monoclinic GaIn<sub>4</sub>BP<sub>6</sub> [Cm] was studied in PET-MAD-S 1.6+D3(BJ) (machine-learned potential), where its average volume per atom equals 21.8 Å^3/atom.

Within optPBE-vdW, orthorhombic Zr<sub>3</sub>GaSe [Cmcm] is found to have an average volume per atom of 21.5 Å^3/atom.

monoclinic ScPd<sub>6</sub>Ga<sub>2</sub> [C2/m] was studied in r²SCAN+D3(BJ), where its average volume per atom equals 15.0 Å^3/atom.

Within SevenNet-0 (machine-learned potential), hexagonal CrRu<sub>3</sub> [P6<sub>3</sub>/mmc] is found to have an average volume per atom of 13.5 Å^3/atom.

trigonal Ru<sub>2</sub>CoAl<sub>3</sub> [P-3m1] was studied in DFT-r2SCAN, where its average volume per atom equals 12.7 Å^3/atom.

Within DFT-HSE06, BaSrRh6Zn4 [P6/mmm] is found to have an average volume per atom of 17.8 Å^3/atom.

tetragonal Sc<sub>2</sub>TiMnSi<sub>2</sub> [P-4m2] was studied in DFT-r2SCAN (remark: doubtful), where its average volume per atom equals 17.4 Å^3/atom.

Within r²SCAN+D3(BJ)-ATM, orthorhombic Ca<sub>2</sub>Ag<sub>2</sub>BiSb [Pmc2<sub>1</sub>] is found to have an average volume per atom of 25.3 Å^3/atom.